Computed values

formula, space group, case, method, median free path (heat carriers) [nm], median speed (heat carriers) [km/s], median lifetime (heat carriers) [ps]
Mn3PtS8, "R-3m, rhombohedral", calculated at 300 K, r²SCAN+rVV10, 140, 2.8, 38
O4TiV2, "Fd-3m, cubic", calculated at 300 K, r²SCAN+U, 91, 3.6, 22
BaNd2O5Pd, "P4/mbm, tetragonal", calculated at 600 K, DFT-r2SCAN, 4.6, 2.4, 1.9
CrSBr, Pmmn, at 600 K, r²SCAN+rVV10, 14, 2.6, 5.5
CuCr3O8, C2/m, at 300 K, r²SCAN+U, 9.7, 3.0, 3.1
K2O6P2Sr, "C2/m, monoclinic", calculated at 300 K, DFT-r2SCAN, 8.8, 2.9, 2.9
Al2Te6Zn3, "R3, rhombohedral", calculated at 600 K, r²SCAN+rVV10, 61, 1.8, 30
GaInS3, "Cmc2_1, orthorhombic", calculated at 600 K, r²SCAN+rVV10, 51, 2.4, 18
LuRbS2, "R-3m, rhombohedral", calculated at 600 K, r²SCAN+rVV10, 13, 2.0, 6.3
ordered LiNbSe0.5S1.5, "P3m1, trigonal", calculated at 300 K, DFT-r2SCAN, 25, 3.0, 10
CuHo3S7Si, "P6_3, hexagonal", calculated at 600 K, DFT-r2SCAN, 25, 2.4, 6.9
CaP, "P-62m, hexagonal", calculated at 600 K, DFT-r2SCAN, 13, 3.5, 3.7